Calculated properties

| formula | space group | functional | result |
|---|---|---|---|
| K2AgVSe4 | Fddd | r²SCAN+rVV10 | hole eff. mass (a direction) 0.66 m₀; hole mass along the b-axis 1.3 m₀; c-axis hole mass mh,c 2.2 m₀ |
| Sc3Zn | Immm | DFT (r2SCAN) | lightness in the CIE L*a*b* color space 76; CIELAB a* -3; colour coordinate b* 2; CIE 1976 a,b chroma 4 |